Simulation summary

compound  symmetry  system  theory  lowest optical phonon at the zone centre (negative if imaginary) [cm⁻¹]
SnPbBa2Se3S  Pm  ε_[001] = +2%, uniaxial  PBEsol  35.67